VS (vanadium monosulfide) (Fm-3m) by HSE06 (remark: not the ground state) → maximum spin magnetic moment on a single atom 2.665 μ_B